Computed values

| compound | system | method | remark | ¹⁷O quadrupole coupling C_Q (eQV_zz/h) [MHz] |
|---|---|---|---|---|
| low-density amorphous InGaZnO4 (5.24 g/cm³) | O atom (bonded to 2 Ga and 1 Zn; 2.74 Å from the defect) at an O vacancy (charge 0; the missing O was bonded to 2 In and 2 Zn; nearest metals In at 2.1 Å, In at 2.1 Å, Zn at 2.5 Å, Zn at 2.6 Å and Ga at 3.7 Å) | LAK on r2SCAN geometries | such values missed their lab check; a learned potential made the glass; includes a lasting rearrangement of the glass; the sign means little, as η is near 1 | -3.62 |